tetragonal Pt9In2Sn in No. 123 | r2SCAN | average Bader volume of Pt 17.3 Å^3 | average Bader volume of In 12.8 Å^3 | average Bader volume of Sn 13.4 Å^3